Simulation summary

| formula | symmetry | case | theory | remark | formation energy with Fermi level in mid gap [eV] |
|---|---|---|---|---|---|
| monoclinic K2Ag4S3 | C2/m, No. 12 | sulfur interstitial (S_i), under the most favorable growth conditions for the defect | r2SCAN with HSE06 band edges | further charges may be stable | 0.87 |